orthorhombic TiBr2I in #40 | PBEsol+DMFT | maximum long-time d-shell magnetic moment in the paramagnetic phase: 0.650 Bohr magnetons | largest instantaneous d-shell magnetic moment: 1.496 Bohr magnetons | ratio of the quasiparticle effective mass to the band mass: 1.691
monoclinic In5Sn6 in #12, (110) surface plane, 5.4 Å film | r2SCAN | D(E) averaged from about 0.2 eV below to about 0.2 eV above E_F: 0.390 states/eV per atom